Simulation summary

Crystal & Functional & Remark & Work of separation W$_{sep}$ [J m-2] \\
\hline
cubic CoSi (100)/cubic PbS (100) interface & r2SCAN+rVV10 & this method failed a lab check: work of separation & 1.45 \\
C49 ZrSi$_2$ (010)/monoclinic V$_2$O$_5$ (001) interface & r2SCAN+rVV10 & this method failed a lab check: work of separation & 2.91 \\